monoclinic Rb2ScSbTe4 (P2/m) | HSE | cell volume per atom 36 Å^3/atom
tetragonal ScAl5N6 (P-4m2), neutral vacant Sc site, 48-atom cell, from the pure elements | r²SCAN | defect formation enthalpy ΔHf 9.1 eV
tetragonal TiTa2Mo5 (I4/mmm) | HSE | density of states N(E) averaged over approximately EF ± 0.4 eV 0.707 states/eV per atom
Pd5Sn (R32), (10-10) surface, 5.5 Å film | r²SCAN | γ_surf 1.6 J/m²
tetragonal Y2FeAl5Ga (I4mm) | PBEsol+DMFT | largest paramagnetic-state d-shell local moment at long times 0.819 Bohr magnetons | largest instantaneous d-shell magnetic moment 1.777 Bohr magnetons | mass enhancement m*/m 1.571
orthorhombic Pt5Cu2Ga(100) slab (Pbam), 13.4 Å film | r²SCAN | density of states N(E) averaged over approximately EF ± 0.2 eV 0.613 states/eV per atom
NbFeIrAl (F-43m), (110) surface, 4.3 Å film | GGA-PBEsol | γ_surf 2.3 J/m²
monoclinic Cd6S5Se (P2/m), neutral Cd self-interstitial, 48-atom cell | LDA | calculated energy gap between occupied and unoccupied states 0.000 eV
triclinic PtBr2I2 (P-1), Al-on-Pt substitution, 1 in 6 | LDA | calculated largest energy gap near the Fermi level 0.543 eV | calculated energy gap between occupied and unoccupied states 0.000 eV
orthorhombic AgCo2GaF8 (Cmmm), neutral interstitial H, 24-atom cell | GGA-PBEsol (remark: not the ground state) | net spin magnetic moment per cell 11 Bohr magnetons | max. atomic spin moment ms 2.438 Bohr magnetons
trigonal Zr2N (P-3m1), neutral vacant Zr site, 27-atom cell | r²SCAN | average outward displacement of the defect's nearest neighbors 0.154 Å | displacement d_max of the most displaced host atom 0.154 Å
monoclinic Cs2Zn2STe2(110) slab (C2/m), 12.4 Å film | GGA-PBEsol | ionization energy 3.8 eV